When the reaction Si-OH + H2 → Si-H + H2O of one molecule with one Si-OH bond in SiO2 (amorphous, Si:OH = 6:1, model formula Si36O75H6) (at one 1.61 Å bond picked as typical, with the attacked Si bonded to 4 O, and the leaving O to 1 H and 1 Si at an angle of 127° to the bond, in the product) is calculated with r²SCAN+rVV10 (remark: the glass is a bond-switching model), the separation between the Si under attack and the incoming molecule's attacking H is 1.47 Å.